{"compound": "(112) AuIn surface", "space_group": "Cmcm", "method": "r2SCAN+rVV10", "E_surf [J/m^2]": 0.95}
{"compound": "(114) CuFeS₂ surface", "space_group": "I4̄2d", "method": "r2SCAN+rVV10", "remark": "may be polar", "E_surf [J/m^2]": 0.95}
{"compound": "gamma-TiAl", "space_group": "P4/mmm", "system": "(101) surface", "method": "DFT-PBE", "E_surf [J/m^2]": 1.71}
{"compound": "SrAu", "space_group": "Pm-3m", "system": "(211) surface", "method": "DFT-PBE", "E_surf [J/m^2]": 0.52}
{"compound": "(001) Ba₃Cu₆Sn₂Sb₄ surface", "space_group": "I4/mmm", "system": "another cut", "method": "DFT-r2SCAN", "E_surf [J/m^2]": 0.78}
{"compound": "AcPtP", "space_group": "I41md", "system": "(101) surface", "method": "DFT-r2SCAN", "E_surf [J/m^2]": 1.23}
{"compound": "(001) SrCo₂Ge₂ surface", "space_group": "I4/mmm", "system": "another cut, no spin", "method": "DFT-PBE", "E_surf [J/m^2]": 0.98}
{"compound": "(111) ZrCd₃ surface", "space_group": "Pm3̄m", "method": "DFT-PBE", "E_surf [J/m^2]": 1.01}
{"compound": "(210) CsPaO₃ surface", "space_group": "Cmmm", "method": "r2SCAN+rVV10", "E_surf [J/m^2]": 0.79}
{"compound": "(110) ScCu₂ surface", "space_group": "I4/mmm", "method": "DFT-r2SCAN", "E_surf [J/m^2]": 1.41}
{"compound": "(105) CsPt₂P₂ surface", "space_group": "I4/mmm", "method": "r2SCAN+rVV10", "remark": "perhaps lowered by a distortion", "E_surf [J/m^2]": 0.50}
{"compound": "(100) Ba₂La₆Sb₇ surface", "space_group": "Fm3̄m", "method": "DFT-r2SCAN", "E_surf [J/m^2]": 0.41}